{"formula": "HfTi4Fe5", "sg": "P4/mmm", "xc": "r2SCAN", "field gradient Vzz (Hf) [×10²¹ V/m²]": -3.03, "field gradient's asymmetry (Hf)": 0.00, "quadrupole coupling size (Hf) [MHz]": 247, "highest NQR line (Hf) [MHz]": 52.8}